Simulation summary

Q: What does r2SCAN meta-GGA give for B2 FeRh (Pm-3m)?
A: The Fe 3d PDOS at EF (states/eV/Fe atom) is 1.31 and the Rh 4d PDOS at EF (states/eV/Rh atom) is 0.27.

Q: What does r2SCAN meta-GGA give for Sc₂RhIrGa₄ (#38)?
A: The Sc 3d PDOS at EF (states/eV/Sc atom) is 0.81, the Rh 4d PDOS at EF (states/eV/Rh atom) is 0.47, the Ir 5d PDOS at EF (states/eV/Ir atom) is 0.51, the Ga 4s PDOS at EF (states/eV/Ga atom) is 0.035 and the Ga 4p PDOS at EF (states/eV/Ga atom) is 0.37.

Task: estimate the r2SCAN meta-GGA result for BiZrS₂ (#15).
Answer: Bi 6s PDOS at EF (states/eV/Bi atom) 0.026, Bi 6p PDOS at EF (states/eV/Bi atom) 0.60, Zr 4d PDOS at EF (states/eV/Zr atom) 0.91 and S 3p PDOS at EF (states/eV/S atom) 0.11

Q: What does r2SCAN meta-GGA give for Ca2PdSn (Amm2)?
A: The Ca 3d PDOS at EF (states/eV/Ca atom) is 0.38, the Pd 4d PDOS at EF (states/eV/Pd atom) is 0.17, the Sn 5s PDOS at EF (states/eV/Sn atom) is 0.030 and the Sn 5p PDOS at EF (states/eV/Sn atom) is 0.62.